Calculated properties

Crystal, Space group, Case, Method, Defect formation enthalpy ΔH_f [eV]
LiNO3, R-3c, "neutral Li vacancy, 40-atom cell, from the pure elements", SevenNet-0+D3(BJ) (machine-learned potential), 4.34
Sn2Si3Ge5, "Cm, No. 8", "V_Si⁰ defect (site 1 of 3), pure-element reservoirs, 30-atom supercell", GGA-PBE, 0.67